DFT results

ScTaRu$_2$ (Fm$\bar{3}$m, cubic) was studied in r2SCAN, where its bulk modulus B equals 220 GPa.